First-principles data

| Formula | Case | Method | Remark | Magnetic moment within the SiF2's atomic spheres (at 235.35 fs) [μB] | Magnetic moment within the SiF2's atomic spheres (at 295.35 fs) [μB] | Magnetic moment within the SiF2's atomic spheres (at 361.56 fs) [μB] |
|---|---|---|---|---|---|---|
| α-quartz SiO2(0001) with 9.7 F per nm² | recoil ejection of SiF2 from the surface, COM kick to SiF₂ along the outward normal, E_recoil = 17.83 eV, 2 Si-O bonds to slab, group's Si at depth 1.29 Å from topmost atom, A_cell = 1.44 nm², T = 0 K, one run | r²SCAN molecular dynamics | may be off, as the trajectory didn't conserve energy well | 0.00 | 0.00 | 0.00 |